First-principles data

With optB86b-vdW on r²SCAN geometries, we obtain for Os diffusing by the vacancy mechanism in Au (gold) [Fm-3m] (replacing gold, with a gold-site vacancy as its partner) (remark: not checked against measurements) a highest saddle-point energy for solute jumps, relative to the most stable solute–vacancy pair of 1.65 eV.